Computed values

According to DFT-PBEsol, Pt3Cd (space group Pm-3m) (remark: without LO-TO splitting) has a highest zone-center phonon of 193 cm-1.
According to DFT-r2SCAN, Cd4Mg2STe5 (space group P3m1) (remark: without LO-TO splitting) has a highest zone-center phonon of 298 cm-1.
At the MEAM (force field) level, L12 Pt₃Ni (space group Pm3̄m) ([110]–[001] shear strain: +6.75%) (remark: without LO-TO splitting) shows a highest zone-center phonon of 226 cm-1.
According to DFT-r2SCAN, ScMn2Si2 (space group I4/mmm) (remark: doubtful; without LO-TO splitting) has a highest zone-center phonon of 432 cm-1.
According to PET-OMAD-S (machine-learned potential), Nb₂MoAl intermetallic (space group P4₂/mmc) (remark: without LO-TO splitting) has a highest zone-center phonon of 314 cm-1.
At the DFT-r2SCAN level, Cs₂TaOI₄Br (space group I4mm) (remark: without LO-TO splitting) shows a highest zone-center phonon of 948 cm-1.
At the DFT-PBEsol level, BaMoAsO₆ (space group P312) (remark: doubtful; without LO-TO splitting) shows a highest zone-center phonon of 725 cm-1.
At the DFT-PBEsol level, ordered Hf₀.₇₅Ti₀.₂₅C (space group Pmmm) (remark: without LO-TO splitting) shows a highest zone-center phonon of 710 cm-1.